We ran r²SCAN on Mg2ScRuO6 [P1] and found that its calculated electronic band gap is 1.3 eV.

When FeO [I4/mmm] is calculated with DFT (HSE06), the Eg (HSE06 starting point for G₀W₀) is 2.26 eV.

When alpha-MnO2 (element: Li) is calculated with r²SCAN+U, the mean binding energy of lithium atoms occupying interstitial voids is 3.14 eV atom⁻¹, the average Li intercalation voltage is 3.14 V, the volume increase of the Li-filled structure relative to the unfilled host is 8.4 %, the incorporated Li content x (atoms/f.u.) is 0.5 and the energy of the Li-filled structure relative to competing phases is 59 meV atom⁻¹.

When CsRb2BiF6 [R3] is calculated with GGA-PBEsol, the crystallographic density Dx is 4.45 g/cc.

We ran r²SCAN on ReO3-type CaHfF6 and found that its formation energy is -4.2 eV atom⁻¹.

When PbVO3 [P4mm] is calculated with r²SCAN, the formation energy is -2.1 eV atom⁻¹.

We ran HSE on K2NiBr6 [Fm-3m] and found that its calculated minimum direct energy gap is 0.77 eV.

When BiTeBr [P3m1] is calculated with r²SCAN, the optical dielectric constant calculated with r2SCAN is 9.18.